DFT results

Mn2Ga2S5 (space group #164), FM by r2SCAN+rVV10 → highest spin moment of any atom 4.433 μ_B
CoPt3Al12 (space group P4/mmm), -2.25% biaxial strain in the (001) plane by PET-MAD-S 1.6 (machine-learned potential) → atomic volume 14 Å3/atom
Sr2Pd3Ag4 (space group #69) by PBEsol → atomic volume 20 Å3/atom
LiHfRhGe (space group #216) by LDA → lowest optical-branch frequency at the BZ center (negative for an imaginary mode) 178.4 cm^-1
SrHfN2O8 (space group P-3) by DD-r2SCANH → calculated min. direct gap 7.367 eV
CdMn2SSe2 (space group #44) by MACE-MPA-0 (machine-learned potential) (remark: not the ground state) → atomic volume 26 Å3/atom
InBSb2 (space group #160) by PET-OMat-S (machine-learned potential) (remark: without LO-TO splitting) → highest Γ-point phonon frequency 491 cm^-1
TiCo2Ge (space group #221) by PBEsol → DOS near EF (about ±0.4 eV) 0.896 states/eV per atom, near-EF spin polarization -6.21 %, Voigt–Reuss–Hill shear modulus 44.34 GPa, Hill Young's modulus EH 123.4 GPa, frequency of the highest optical mode at Γ in the computed cell 326.1 cm^-1, highest spin moment of any atom 0.832 μ_B
W2Pd2AgAu (space group #74), 12 GPa by EAM (force field) → atomic volume 15 Å3/atom
TiSnTaS6 (space group #146) by LDA → DOS near EF (about ±0.2 eV) 0.204 states/eV per atom
PdSiSe3 (space group C2/m), +2% uniaxial strain along [100] by r2SCAN+rVV10 → conduction-band effective mass 0.39 m0
YRu3AlSn (space group P6/mmm) by HSE06 (remark: doubtful: it includes the strain energy of another functional's geometry) → heat of formation -0.3 eV per atom